ScZr4Cu (P4/mmm), (101) surface, 12.3 Å film
functional: DFT-r2SCAN
N(E) within ~0.2 eV of EF: 1.135 states/eV per atom

Bi2STeCl2 (P3m1)
functional: HSE06+D3(BJ)
theoretical width of the largest electronic gap close to EF: 1.578 eV
theoretical gap between the highest occupied and lowest unoccupied levels: 1.578 eV

L12 PtNi3(311) (Pm-3m, cubic), d_slab = 5.4 Å
functional: HISS
remark: doubtful: it includes the strain energy of another functional's geometry
surface energy γ: 1.47 J/m²

Ti6AlPb (P-3m1, trigonal)
functional: vdW-DF3-opt1
remark: doubtful: it includes the strain energy of another functional's geometry
enthalpy of formation: -0.18 eV/atom